DFT (LDA) predicts that a sheet of SbVC2 (R3m) (1 layer) (remark: doubtful) has an EA of 5.59 eV.
DFT (LDA) gives the (010) facet of ordered Ge₀.₅Si₀.₅O₂ (#14) (8.7 Å slab) an EA of 5.97 eV.